Simulation summary

Formula	Case	Functional	Mean-field Néel temperature T_N from disordered spin configurations [K]
brucite-type Fe(OH)2	transition: Néel	r2SCAN disordered spins, mean field	96